First-principles data

Cs₂Pd(NO₃)₄ (P2₁/c) was studied in r2SCAN meta-GGA, where its main component Vzz of the EFG tensor at Cs equals 5.96 ×10²¹ V/m², its electric field gradient asymmetry η at the cesium nucleus equals 0.72, its magnitude of CQ(Cs) equals 0.495 MHz and its highest-frequency Cs NQR line equals 0.100 MHz.
Within r2SCAN meta-GGA, La₃Ga₃Al₂ intermetallic (Cmcm) is found to have a main component Vzz of the EFG tensor at Al of 0.62 ×10²¹ V/m², an electric field gradient asymmetry η at the aluminum nucleus of 0.20, a magnitude of CQ(Al) of 2.18 MHz and a highest-frequency Al NQR line of 0.650 MHz.
Within r2SCAN+rVV10, Y5BiSe5 (C2/m) is found to have a main component Vzz of the EFG tensor at Bi of 3.08 ×10²¹ V/m², an electric field gradient asymmetry η at the bismuth nucleus of 0.48, a magnitude of CQ(Bi) of 31.5 MHz and a highest-frequency Bi NQR line of 5.15 MHz.
CaAuZnAl2 (Imm2) was studied in r2SCAN meta-GGA, where its main component Vzz of the EFG tensor at Ca equals 1.97 ×10²¹ V/m², its electric field gradient asymmetry η at the calcium nucleus equals 0.03, its magnitude of CQ(Ca) equals 1.94 MHz, its highest-frequency Ca NQR line equals 0.415 MHz, its main component Vzz of the EFG tensor at Zn equals -0.86 ×10²¹ V/m² and its electric field gradient asymmetry η at the zinc nucleus equals 0.65.
Within r2SCAN meta-GGA, Co₂Al intermetallic (Cmcm) is found to have a main component Vzz of the EFG tensor at Al of -0.51 ×10²¹ V/m², an electric field gradient asymmetry η at the aluminum nucleus of 0.69, a magnitude of CQ(Al) of 1.82 MHz and a highest-frequency Al NQR line of 0.507 MHz.
Within r2SCAN meta-GGA, SrLaON (Pmma) is found to have a main component Vzz of the EFG tensor at Sr of -2.72 ×10²¹ V/m², an electric field gradient asymmetry η at the strontium nucleus of 0.09, a magnitude of CQ(Sr) of 20.1 MHz, a highest-frequency Sr NQR line of 3.34 MHz, a main component Vzz of the EFG tensor at La of 11.6 ×10²¹ V/m² and an electric field gradient asymmetry η at the lanthanum nucleus of 0.61.
CaMnTi(PO₄)₃ (Cc) was studied in r2SCAN+U, where its main component Vzz of the EFG tensor at Ca equals -5.19 ×10²¹ V/m², its electric field gradient asymmetry η at the calcium nucleus equals 0.23, its magnitude of CQ(Ca) equals 5.12 MHz, its highest-frequency Ca NQR line equals 1.09 MHz, its main component Vzz of the EFG tensor at Mn equals -6.89 ×10²¹ V/m² and its electric field gradient asymmetry η at the manganese nucleus equals 0.58.
Pd₇Au₃Zn₂ intermetallic (Fmmm) was studied in r2SCAN meta-GGA, where its main component Vzz of the EFG tensor at Zn equals -1.00 ×10²¹ V/m², its electric field gradient asymmetry η at the zinc nucleus equals 0.20, its magnitude of CQ(Zn) equals 2.95 MHz and its highest-frequency Zn NQR line equals 0.878 MHz.
SrPt₂CuAl intermetallic (I4̄m2) was studied in r2SCAN meta-GGA, where its main component Vzz of the EFG tensor at Sr equals 5.41 ×10²¹ V/m², its electric field gradient asymmetry η at the strontium nucleus equals 0.00, its magnitude of CQ(Sr) equals 39.9 MHz, its highest-frequency Sr NQR line equals 6.65 MHz, its main component Vzz of the EFG tensor at Cu equals -0.87 ×10²¹ V/m² and its electric field gradient asymmetry η at the copper nucleus equals 0.00.
YAl intermetallic (Cmcm) was studied in r2SCAN meta-GGA, where its main component Vzz of the EFG tensor at Y equals 1.66 ×10²¹ V/m², its electric field gradient asymmetry η at the yttrium nucleus equals 0.89, its main component Vzz of the EFG tensor at Al equals 0.43 ×10²¹ V/m², its electric field gradient asymmetry η at the aluminum nucleus equals 0.03, its magnitude of CQ(Al) equals 1.54 MHz and its highest-frequency Al NQR line equals 0.461 MHz.
Within r2SCAN meta-GGA, CaAgAu2Ga2 (P-3m1) is found to have a main component Vzz of the EFG tensor at Ca of -0.51 ×10²¹ V/m², an electric field gradient asymmetry η at the calcium nucleus of 0.00, a magnitude of CQ(Ca) of 0.505 MHz, a highest-frequency Ca NQR line of 0.108 MHz, a main component Vzz of the EFG tensor at Ag of 2.81 ×10²¹ V/m² and an electric field gradient asymmetry η at the silver nucleus of 0.00.
Within r2SCAN meta-GGA, InHfF6 (Fm-3m) is found to have a main component Vzz of the EFG tensor at In of 0.00 ×10²¹ V/m², a main component Vzz of the EFG tensor at Hf of 0.143 ×10²¹ V/m², an electric field gradient asymmetry η at the hafnium nucleus of 0.00, a magnitude of CQ(Hf) of 11.6 MHz, a highest-frequency Hf NQR line of 2.49 MHz and a main component Vzz of the EFG tensor at F of 7.38 ×10²¹ V/m².